DFT results

Na₂LiCe₃S₆ [No. 12] was studied in r2SCAN, where its average Bader volume of Na equals 9.4 Å3, its average Bader volume of Li equals 4.5 Å3, its average Bader volume of Ce equals 20.3 Å3 and its average Bader volume of S equals 34.4 Å3.
thallium vanadium sulfide [No. 217] was studied in HSE06, where its computed energy gap equals 2.73 eV. When it is measured, the optical gap is 1.8 eV (optical transmittance edge).
BiScTe3 [R3m] was studied in r²SCAN+rVV10 shifted to the HSE06 gap, where its refractive index extrapolated to infinite wavelength equals 3.90, its high-frequency dielectric constant equals 15.2, its 589 nm refractive index equals 5.12, its double refraction at long wavelengths equals 0.127, its 589 nm birefringence equals 0.303 and its photon energy at which the direct absorption coefficient reaches 1 μm⁻¹ equals 1.44 eV.
Within r2SCAN, W3Mn3C [Fd-3m] is found to have an average net Bader charge per W atom of 0.54 e, an average net Bader charge per Mn atom of 0.07 e and an average net Bader charge per C atom of -1.81 e.
Y₂PdPtGa₄ [No. 38] was studied in r2SCAN, where its CIELAB lightness equals 77, its CIE a* equals 2, its CIE b* equals 4 and its C* value in CIELAB color space equals 4.
Within r2SCAN, MgHfCoPt [No. 216] is found to have a plasma frequency ω_p of 4.05 eV, a Fermi-surface rms average of v_F of 5.74 ×10⁵ m/s and a figure of merit ρ_0λ of 18.0 ×10⁻¹⁶ Ω m².
K₂Au₂PuTe₄ [No. 12] was studied in r²SCAN+rVV10, where its modulus of the Pu atomic spin moment with SO coupling equals 4.55 μB.
Within r2SCAN, La2AgAu3Sn4 [P-4m2] is found to have a V_zz(La) of 4.96 ×10²¹ V/m², an EFG asymmetry parameter η at the La site of 0.15, a La quadrupolar coupling constant C_Q (absolute value) of 24.7 MHz, a highest zero-field quadrupole resonance frequency of the La nuclei of 5.28 MHz, a V_zz(Ag) of -5.10 ×10²¹ V/m² and an EFG asymmetry parameter η at the Ag site of 0.00.
Within r2SCAN, FeNiRh₂ [No. 123] is found to have a volume scaling exponent of the magnetic moment of 1.58 and an inverse volume compressibility of 208 GPa.
Zr₃Fe₈Co [No. 160] was studied in r2SCAN, where its maximum ρλ over the transport axes equals 23.0 ×10⁻¹⁶ Ω m² and its transport spin polarization P_t equals 38 %.
Within r2SCAN, ScMg2In [P4/mmm] is found to have a bulk modulus of 56 GPa.
Na2Ag2CaBr6 [C2/m] was studied in r²SCAN+rVV10, where its energy spacing of the two uppermost valence bands equals 0.01 eV.